First-principles data

CdClSbTe₂ in C2/m, No. 12; DFT-HSE06; compression modulus: 20 GPa
CuInSTe in R3m, No. 160; DFT-PBEsol; compression modulus: 59 GPa
GaLi₂Se₄Tl in Aem2, No. 39; PET-OMAD-S (machine-learned potential); compression modulus: 32 GPa
Cs₂NaP in P6₃/mmc, No. 194; DFT (LDA) (remark: doubtful: it relaxed to a cell whose proportions differ from the given one's by over 8%); compression modulus: 17 GPa
Mo₄Ru₃ in I4/mmm, No. 139; DFT-HSE06 (remark: doubtful: the cell is unstable against strain in DFT); compression modulus: 280 GPa
Ba₃CaO₄ in Cmmm, No. 65; DFT-r2SCAN; compression modulus: 82 GPa
AsS₄Sc in I4̄, No. 82; DFT-HSE06 (remark: doubtful: it relaxed to a cell whose proportions differ from the given one's by over 8%); compression modulus: 11 GPa
Co₆Pd in C2/m, No. 12; EAM (force field); compression modulus: 175 GPa
ScSe (scandium monoselenide) in P6₃/mmc, No. 194, keeping the ScTe lattice; r²SCAN+rVV10; compression modulus: 29 GPa
Al₅Co₂Pt₂Rh in P4/mmm, No. 123; DFT-r2SCAN; compression modulus: 188 GPa
C₄H₉Cl₂F₃O₃PTeSb in P2₁/c, No. 14; HSE06+D3(BJ); compression modulus: 13 GPa
S₆SeTeZn₈ in Pm, No. 6; Stillinger-Weber (force field); compression modulus: 80 GPa
Nb₂Ru₃Ti₂W in P4mm, No. 99; DFT-r2SCAN; compression modulus: 231 GPa
A15 SnV₃; PET-OMat-S (machine-learned potential); compression modulus: 147 GPa
Pb₂Si₁₃Sn in P4̄2m, No. 111; MACE-MPA-0 (machine-learned potential); compression modulus: 68 GPa
ScPt5As in P4/mmm; DFT-PBEsol; compression modulus: 215 GPa
Zr4Co2NiZn in R-3m; SevenNet-l3i5 (machine-learned potential); compression modulus: 137 GPa
Ba₂CuPt in P2₁/m, No. 11; PET-OMAD-S (machine-learned potential); compression modulus: 33 GPa
Cu₂O₄Sn in C2/m, No. 12; MACE-MPA-0 (machine-learned potential); compression modulus: 85 GPa
C₂InSnTa₄ in P6̄m2, No. 187; DFT-PBEsol; compression modulus: 187 GPa
C₄GaLiN₄ in P4̄3m, No. 215; WC; compression modulus: 26 GPa
CN₃NbV₃ in P3m1, No. 156; PET-OMat-S (machine-learned potential); compression modulus: 309 GPa
Al₂Co₃Nb in P4/mmm, No. 123; DFT-r2SCAN; compression modulus: 207 GPa
Ag₂AlGa₄InLa₂ in Pmm2, No. 25; MACE-MPA-0 (machine-learned potential); compression modulus: 67 GPa
Al₄Nb₂Y in I4/mmm, No. 139; DFT-r2SCAN; compression modulus: 120 GPa
GdKSSe in R3m, No. 160; DFT-r2SCAN; compression modulus: 41 GPa
CuAlBr₄ (copper(I) tetrabromoaluminate) in I4̄, No. 82; AM05; compression modulus: 8 GPa
CFe₂RuZn in P4/mmm, No. 123; DFT-PBEsol; compression modulus: 232 GPa
Ge₂WZr₂ in P4/mbm, No. 127; PET-MAD-S 1.6 (machine-learned potential); compression modulus: 142 GPa
LiAlC4N4 in P-43m; WC; compression modulus: 25 GPa
C₄Hf₅O in Immm, No. 71; MACE-MPA-0 (machine-learned potential); compression modulus: 260 GPa
SrMgPF in P4/nmm; rev-vdW-DF2; compression modulus: 54 GPa